Calculated properties

| Formula | Case | Theory | Remark | Result |
|---|---|---|---|---|
| diamond cubic silicon | substitutional Ge atom next to a substitutional Au atom (GeSi–AuSi), total magnetization (μB): 3 for q = 0, 2 for q = -1, metastable minimum for q = -1 | HSE06 hybrid DFT | the spin is unsure; the pair isn't bound at some charges; such energies were too low in their lab check | photon energy of vertical emission on electron capture at charge 0, if radiative 0.24 eV; vertical absorption energy for exciting an electron from the defect at charge -1 to the conduction band 0.55 eV; classical (Franck-Condon) emission energy for radiative hole capture at charge -1 0.59 eV; vertical photoionisation energy for hole release from charge state 0 0.90 eV |
| third transition state in the aqueous cleavage of the Sn-O bond of Sn(OH)3-OIn(OH)2(H2O) (a cluster model of an oxide of In, Ga, Zn or Sn, such as IGZO or ITO) by H3PO4 | 3 further explicit waters, etchant at 1 mol/L, a path on which the metal first binds the new group; at this point: Sn-O breaks | B3LYP-D4/C-PCM | - | internuclear distance of the scissile Sn–O bond to the leaving group 2.864 angstrom; imaginary frequency (absolute value) 140 cm-1 |